Calculated properties

When the reaction Al(C2H5)3* → Al(C2H5)2* + C2H5* on Al/Ni-terminated NiAl(110) precovered with 3.0 (EtCp) per nm² (slab cell with a surface area of 1.64 nm²) is calculated with harmonic transition-state theory on r2SCAN+rVV10//rev-vdW-DF2 (remark: the same calculation in rev-vdW-DF2 missed its lab check on clean surfaces' barriers; it may split as it lands; may be too fast, as any rise to the separated fragments isn't counted), the base-10 logarithm of the forward reaction rate constant in s⁻¹ at 200 °C is -7.5, the base-10 logarithm of the forward reaction rate constant in s⁻¹ at 300 °C is -4.4 and the base-10 logarithm of the forward reaction rate constant in s⁻¹ at 400 °C is -2.1. When RuCl2 adsorbed on the Al/Ru termination of RuAl(110) is calculated with rev-vdW-DF2, the net Bader charge of the adsorbate is -1.04 e, the adsorption-induced work function change at a coverage of one adsorbate per 1.01 nm² is 0.05 eV and the wavenumber of the stiffest harmonic adsorbate mode is 317 cm⁻¹. We ran HSE06 on r2SCAN geometries on a Ga atom (bonded to 4 O; to 5 O without the defect; 3.24 Å from the defect) at two interstitial H from a split H2 (charge 0; as one H on metal and a hydroxyl; the metals nearest to either H are In at 1.7 Å, Ga at 2.5 Å, In at 2.7 Å, In at 2.8 Å and In at 3.0 Å) in amorphous In-Ga-O with In:Ga = 2:1 (remark: such values missed their lab check; a learned potential made the glass) and found that its quadrupole interaction constant C_Q of the ⁷¹Ga nucleus is 12.8 MHz. When Si on Hf's site in HfSiO4 (I41/amd) (net spin 0 μB at charge 0 and 1 μB at charge -1) is calculated with HSE (remark: such values missed their lab check), the emission linewidth at 0 K for hole capture by the -1 charge state is 0.53 eV. When the Ta–Sc complex (Ta(Hf)–Sc(Hf)) in HfZrO4 (Pc) (polar orthorhombic phase, Hf and Zr in alternate (001) planes, charge +1, spin 1/2, about C1 symmetry, nucleus: Zr with 7 O at 2.02 to 2.27 Å, 2.27 Å from the atom with the most spin) is calculated with r2SCAN on HSE06 geometries (remark: the isotropic part is numerically unsure by about 3 MHz; the isotropic part lacks core polarization; in a test radical the isotropic part was over 25% off the all-electron value), the isotropic hyperfine parameter a for zirconium-91 is 6.13 MHz. When the band of the Si-H stretch of SiH bonded to Ge and two Si (one mode per cell) at the reacting site after the step SiH2* → SiH* + H* (bridging neighbouring atoms of two dimers in one row (Ge and Ge)) on 2×1 Si(001) surface (clean except at the reaction site) (2.4 nm² per periodic cell) is calculated with GGA-PBEsol (remark: not checked against measurements; the product may have lower forms; rough, from few k-points), the infrared band strength per cell, summed over the two in-plane axes is 7.7 km/mol. We ran one-shot HSE06 on r2SCAN+rVV10 orbitals and geometries on an unsupported w-AlN(10-10) film (P6_3mc, 6 cation layers) (3x2 cell, bare film, Y-doped at 1 Al sites, cell area 92 Å², dopants in the central layers) (remark: not checked against measurements; the k-mesh can miss a band edge) and found that its ionization energy (IE) on the side with the higher vacuum energy is 6.46 eV, its surface ionization potential on the side where the vacuum level lies lower is 6.38 eV, its χ (face with higher E_vac) is 2.53 eV, its electron affinity relative to the lower of the film's two vacuum levels is 2.45 eV and its calculated E_g (counting any surface states) is 3.93 eV. We ran r²SCAN on argon trapped by the ruthenium vacancy in RuSi (Pm-3m) (Ar adjacent to 8 Si and 6 Ru, E_f(vacancy) included, reference states: Ar gas for the solute, pure Ru for the removed atom) (remark: not checked against measurements) and found that its solution energy E_sol excluding zero-point energy is 10.84 eV and its ZPE-corrected solution energy is 10.88 eV.